## tetragonal O2Zr, Mg_Zr center
r²SCAN results
remark: this charge state isn't settled
nearest-neighbour Mg–O distance, charge state +2: 1.91 Å
off-centre displacement of the Mg atom at charge +2: 0.56 Å